Within HSE06, Na₃PmBi₂Te₆ (C2/m, No. 12) (remark: 4f levels left out) is found to have a computed band gap with spin-orbit coupling of 1.48 eV and a computed least direct gap with spin-orbit coupling of 1.66 eV.
Within r²SCAN, Ba12SrAg5 (Immm) is found to have a field gradient Vzz (Sr) of 2.12 ×10²¹ V/m², a field gradient's asymmetry (Sr) of 0.20, a quadrupole coupling size (Sr) of 15.6 MHz and a highest NQR line (Sr) of 2.60 MHz.
K₂Hg₂PtCl₈ (C2/m, No. 12) was studied in r2SCAN+rVV10, where its field gradient Vzz (Hg) equals -49.8 ×10²¹ V/m² and its field gradient's asymmetry (Hg) equals 0.34.
Within r2SCAN+rVV10 and r2SCAN, AgInGeS4 (I-4) is found to have a hole polaron mass of 2.1 m_e.
Within HSE06 + SOC, holes in Ca₂Mg₂CuP₃ (P6₃/mmc, No. 194) is found to have a highest power factor over relaxation time (300 K) of 9.7 ×10¹⁰ W/(m K² s), a highest power factor over relaxation time (600 K) of 20 ×10¹⁰ W/(m K² s) and a highest power factor over relaxation time (900 K) of 30 ×10¹⁰ W/(m K² s).
bct In(110) with a tetragonal TiAl₃(101) overlayer was studied in r2SCAN+rVV10 (remark: the work of separation and contact potential missed their lab checks), where its contact potential equals 0.15 eV.
Negative charge carriers (e⁻) in C₄H₂KN₃O (P2₁/c, No. 14) was studied in r2SCAN + SOC (remark: The electrons are so heavy that they may hop rather than move in bands, which the calculation assumes), where its highest power factor over relaxation time (300 K) equals 5.6 ×10¹⁰ W/(m K² s), its highest power factor over relaxation time (600 K) equals 5.1 ×10¹⁰ W/(m K² s) and its highest power factor over relaxation time (900 K) equals 4.2 ×10¹⁰ W/(m K² s).
BaLaIr₄Ge₄ (P4/mmm, No. 123) was studied in r²SCAN, where its field gradient Vzz (Ir) equals 0.75 ×10²¹ V/m², its field gradient's asymmetry (Ir) equals 0.39, its quadrupole coupling size (Ir) equals 14.8 MHz and its highest NQR line (Ir) equals 7.57 MHz.
Sc₃Pt₂ (R3̄, No. 148) was studied in r²SCAN, where its field gradient Vzz (Pt) equals -27.7 ×10²¹ V/m² and its field gradient's asymmetry (Pt) equals 0.17.
Within r2SCAN with HSE06 band edges, Cl on O's site in MgNb2O6 (Pbcn) (site 8d at 0.08 0.12 0.59, in the growth that favours it most) (remark: further charges may be stable) is found to have a formation energy with Fermi level in mid gap of 0.57 eV.
Within HSE06 + SOC, YZn3N3 (P63/mmc) is found to have a undoped conductivity over relaxation time (a, 900 K) of 6.1e-05 ×10¹⁸ per Ω m s and a undoped conductivity over relaxation time (c, 900 K) of 5e-05 ×10¹⁸ per Ω m s.
Within r²SCAN, Ti2Mn2Ir2ZnAl (P-4m2) is found to have a field gradient Vzz (Mn) of -0.57 ×10²¹ V/m², a field gradient Vzz (Ir) of -2.95 ×10²¹ V/m² and a field gradient's asymmetry (Ir) of 0.38.